Calculated properties

According to RPBE, cubic C (carbon) (Fd-3m) (in shear on (111) along [11-2], other stresses relaxed) has a true shear stress (at 21% shear strain) of 76.9 GPa, a true shear stress (at 24.5% shear strain) of 83.0 GPa, a true shear stress (at 28% shear strain) of 87.3 GPa, a true shear stress (at 30.4% shear strain) of 89.1 GPa, a true shear stress (at 31.5% shear strain) of 89.1 GPa and a true shear stress (at 32.4% shear strain) of 88.4 GPa.
According to r2SCAN meta-GGA, an ordered alloy with Ga on 1 of 16 Si sites in Si (elemental silicon) (Fd-3m) (neutral Si15Ga cell of symmetry F-43m, in shear on (111) along [11-2], other stresses relaxed) has a true shear stress (at 1.4% shear strain) of 0.57 GPa, a true shear stress (at 3.5% shear strain) of 1.42 GPa, a true shear stress (at 7% shear strain) of 2.90 GPa, a true shear stress (at 10.5% shear strain) of 4.34 GPa, a true shear stress (at 14% shear strain) of 5.66 GPa and a true shear stress (at 17.5% shear strain) of 6.74 GPa.